Compound & Theory & Remark & Thermochemical onset at 0 K [eV] \\
\hline
the gas-phase dissociative ionization e⁻ + Si(NiPr2) → Si + NiPr2⁺ (rearranged) + 2 e⁻ & PBE0-D3(BJ)//ωB97X-D3(BJ) & not checked against measurements & 8.98 \\
gas-phase DEA reaction GaH₃(AsH₃) + e⁻ → GaH₂(AsH₃)⁻ + H & ωB97M-V//ωB97X-D3(BJ) & not checked against measurements & 2.32 \\
the gas-phase ion-pair formation e⁻ + AsOCl3 → AsCl3⁺ + O⁻ + e⁻ & PBE0-D3(BJ)//ωB97X-D3(BJ) & not checked against measurements & 11.76 \\
gas-phase dissociative ionization e⁻ + AlH(iPr) → AlH⁺ + iPr + 2 e⁻ & ωB97M-V//ωB97X-D3(BJ) & not checked against measurements & 9.58 \\
fragmentation of an isolated Si₅H₁₂ molecule into Si(SiH₃)₃⁻ and SiH₃ upon electron attachment & ωB97M-V//ωB97X-D3(BJ) & not checked against measurements & 0.62 \\
gas-phase dissociative ionization e⁻ + BMe(NEtMe) → B(NEtMe) + CH3⁺ + 2 e⁻ & B2GP-PLYP-D3(BJ)//ωB97X-D3(BJ) & not checked against measurements & 12.70 \\
the gas-phase dissociative ionization e⁻ + WH2F → WH2⁺ (rearranged) + F + 2 e⁻ & PBE0-D3(BJ)//ωB97X-D3(BJ) & not checked against measurements & 14.01 \\
dissociative electron attachment to gas-phase SiH₂(NSi₂H₆) yielding H⁻ and SiH(NSi₂H₆) & ωB97M-V//ωB97X-D3(BJ) & not checked against measurements & 1.43 \\